formula & space group & case & method & remark & energy of formation [eV] \\
\hline
Mg6S2Se3Te & P3m1 & neutral Mg vacancy (next to 3 Se and 1 Te), 48-atom cell, from the pure elements & PET-OMat-S (machine-learned potential) & - & 4.00 \\
WMoSTe3 & P3m1 & neutral Mo-on-W antisite, 24-atom cell, from the pure elements & MACE-MPA-0 (machine-learned potential) & doubtful: it includes the strain energy of another functional's geometry & -0.32 \\
In2GaAs3 & P3m1 & neutral As-on-Ga antisite, 24-atom cell, from the pure elements & PBEsol & doubtful & 1.52 \\
InGaPAs & P1 & neutral As vacancy (site 3 of 3), 24-atom cell, from the pure elements & MACE-MPA-0+D3(BJ) (machine-learned potential) & - & 1.82 \\